Computed values

Crystal	Case	Theory	Remark	Ionisation energy (mean of both faces) [eV]	Electron affinity (mean of both faces) [eV]	Calculated band gap (counting any surface states) [eV]
free-standing (100) slab of nonpolar orthorhombic (Pbcn) HfO₂ with 8 cation layers	Miller indices referred to a 4.9 × 5.7 × 5.2 Å cell, clean surface	HSE06 on r²SCAN+rVV10 geometries	not checked against measurements; the k-mesh can miss a band edge	8.45	2.91	5.5
vacuum-separated ZrO₂ (100) slab containing 4 cation planes and constructed from the cubic structure (space group Fm-3m)	clean slab	r²SCAN+rVV10	not checked against measurements; the film left that phase as it relaxed, and what it became depends on the search; the k-mesh can miss a band edge	7.61	3.66	4.0
freestanding (100)-oriented antipolar Pbca Hf₀.₅Zr₀.₅O₂ thin film with a thickness of 6 cation layers	indexed with a = 10.0 Å, b = 5.2 Å, c = 5.1 Å, Hf and Zr on alternating planes, each surface with 2 × (2 F in place of one O) per 27 Å²	one-shot HSE06 on r²SCAN+rVV10 orbitals and geometries	not checked against measurements; the k-mesh can miss a band edge	8.47	2.90	5.6